DFT results

R-3m Ti5Al2C3(0001) on R3c BiAlO3(11-20)
functional: r2SCAN+rVV10 with HSE06 band edges
remark: this method failed a lab check: a barrier's change between two metals on one substrate
electron barrier: 0.542 eV
hole barrier: 3.14 eV

film of cubic HfN(100) on orthorhombic RuAs2(101)
functional: r2SCAN+rVV10 with HSE06 band edges
remark: this method failed a lab check: a barrier's change between two metals on one substrate
electron barrier: 0.634 eV
hole barrier: 0.364 eV

film of cubic TmTl(100) on orthorhombic SrHfO3(010)
functional: r2SCAN+rVV10 with HSE06 band edges
remark: this method failed a lab check: a barrier's change between two metals on one substrate; 4f levels left out
electron barrier: 0.729 eV
hole barrier: 5.01 eV

film of hexagonal NdGa2(10-11) on TiO2(110) [P42/mnm]
functional: r2SCAN+rVV10 with HSE06 band edges
remark: this method failed a lab check: a barrier's change between two metals on one substrate; 4f levels left out
electron barrier: 0.410 eV
hole barrier: 2.96 eV

film of hexagonal Ti3Al(0001) on trigonal CaZn2As2(0001)
functional: r2SCAN+rVV10 with HSE06 band edges
remark: this method failed a lab check: a barrier's change between two metals on one substrate
electron barrier: 0.726 eV
hole barrier: 0.487 eV

film of orthorhombic CuSe2(001) on cubic ZrO2(111), lattice match 3
functional: r2SCAN+rVV10 with HSE06 band edges
remark: this method failed a lab check: a barrier's change between two metals on one substrate
electron barrier: 2.22 eV
hole barrier: 2.78 eV

film of orthorhombic PdSi(111) on rhombohedral YOF(0001)
functional: r2SCAN+rVV10 with HSE06 band edges
remark: this method failed a lab check: a barrier's change between two metals on one substrate
electron barrier: 3.22 eV
hole barrier: 3.44 eV

film of hexagonal C(0001) on monoclinic ScTaO4(010)
functional: r2SCAN+rVV10 with HSE06 band edges
remark: this method failed a lab check: a barrier's change between two metals on one substrate
electron barrier: 2.33 eV
hole barrier: 3.46 eV

film of cubic Ag(111) on orthorhombic Li2PdO2(011)
functional: r2SCAN+rVV10 with HSE06 band edges
remark: this method failed a lab check: a barrier's change between two metals on one substrate
electron barrier: 0.960 eV
hole barrier: 2.29 eV

MgGa2O4(001)/Ru(0001) interface
functional: r2SCAN+rVV10 with HSE06 band edges
electron barrier: 1.45 eV

P-6m2 WN(0001) on Pmn21 Cu3PSe4(010)
functional: r2SCAN+rVV10 with HSE06 band edges
remark: this method failed a lab check: a barrier's change between two metals on one substrate
electron barrier: 0.439 eV
hole barrier: 0.633 eV

tetragonal zirconia-structured ZrO2(001)/Pt(001) interface
functional: r2SCAN+rVV10 with HSE06 band edges
electron barrier: 2.00 eV

film of hexagonal ZrNi3(10-11) on rhombohedral Th3N4(0001)
functional: r2SCAN+rVV10 with HSE06 band edges
remark: this method failed a lab check: a barrier's change between two metals on one substrate
electron barrier: 0.573 eV
hole barrier: 1.66 eV

YF3(001)/Al(111) interface
functional: r2SCAN+rVV10 with HSE06 band edges
electron barrier: 3.35 eV

film of trigonal Ta2C(10-10) on cubic CsHgF3(100)
functional: r2SCAN+rVV10 with HSE06 band edges
remark: this method failed a lab check: a barrier's change between two metals on one substrate
electron barrier: -0.241 eV
hole barrier: 2.57 eV

K on AlGaAs2(001)
functional: r2SCAN with HSE06 band edges
remark: this method failed a lab check: a barrier's change between two contacts on one III–V crystal; this method failed a lab check: a barrier's change between two nitrides or other such compounds on Si or Ge
electron barrier: 1.30 eV
hole barrier: 0.435 eV

film of cubic Fe(110) on cubic CdS(110)
functional: r2SCAN+rVV10 with HSE06 band edges
remark: this method failed a lab check: a barrier's change between two metals on one substrate
electron barrier: -0.217 eV
hole barrier: 2.33 eV

film of orthorhombic HfSi(001) on tetragonal BaCu2O2(112)
functional: r2SCAN+rVV10 with HSE06 band edges
remark: this method failed a lab check: a barrier's change between two metals on one substrate
electron barrier: 0.581 eV
hole barrier: 2.00 eV

Pm-3m NiAl(110) on R3m GeTe(11-20)
functional: r2SCAN+rVV10 with HSE06 band edges
remark: this method failed a lab check: a barrier's change between two metals on one substrate
electron barrier: 0.556 eV

film of cubic ThN(111) on monoclinic Nb2O5(001)
functional: r2SCAN+rVV10 with HSE06 band edges
remark: this method failed a lab check: a barrier's change between two metals on one substrate
electron barrier: 0.269 eV
hole barrier: 3.84 eV

Pm-3m TmTl(100) on Pnnm InS(100), fit 2
functional: r2SCAN+rVV10 with HSE06 band edges
remark: this method failed a lab check: a barrier's change between two metals on one substrate; 4f levels left out
electron barrier: 0.498 eV
hole barrier: 1.39 eV

monolayer GaS on PtTe
functional: r2SCAN+rVV10 with HSE06 band edges
remark: this method failed a lab check: a barrier's change between two contacts, against spectra
electron barrier: 1.17 eV
hole barrier: 2.10 eV

Fm-3m Ag(100) on P21/c HfO2(11-1)
functional: r2SCAN+rVV10 with HSE06 band edges
remark: this method failed a lab check: a barrier's change between two metals on one substrate
electron barrier: 1.63 eV
hole barrier: 4.03 eV

film of cubic Au(110) on orthorhombic ZnSb(001), lattice match 4
functional: r2SCAN+rVV10 with HSE06 band edges
remark: this method failed a lab check: a barrier's change between two metals on one substrate
electron barrier: 0.565 eV
hole barrier: 0.0990 eV